{"formula": "wurtzite AlN", "sg": "P63mc", "case": "Be on Al's site next to Zn on Al's site, charge -1, spin 1/2, about Cs symmetry, nucleus: N with 3 Al at 1.85 to 1.88 Å and 1 Zn at 1.98 Å, 3.36 Å from the atom with the most spin, mean of 2 alike", "xc": "DD-PBE0 on HSE06 geometries", "isotropic hyperfine parameter A_iso of ¹⁴N [MHz]": 1.86, "dipolar hyperfine coupling T of ¹⁴N (A∥ = A_iso + 2T) [MHz]": 2.16, "quadrupolar coupling constant CQ for nitrogen-14 [MHz]": 0.86, "site spin magnetisation (Voronoi-cell integration) [electrons]": 0.039}
{"formula": "GaN", "case": "Mg–Mn defect pair (MgGa–MnGa), charge 0, spin 3/2, about Cs symmetry, nucleus: N with 1 Mn at 1.81 Å, 2 Ga at 1.97 to 1.98 Å and 1 Mg at 2.12 Å, 1.81 Å from the atom with the most spin", "xc": "HSE06", "isotropic hyperfine parameter A_iso of ¹⁴N [MHz]": -4.10, "dipolar hyperfine coupling T of ¹⁴N (A∥ = A_iso + 2T) [MHz]": -2.26, "quadrupolar coupling constant CQ for nitrogen-14 [MHz]": 1.75, "asymmetry parameter of the electric-field-gradient (EFG) tensor": 0.63, "site spin magnetisation (Voronoi-cell integration) [electrons]": -0.106, "l = 0 projected spin population in the atom's PAW sphere [electrons]": -0.006}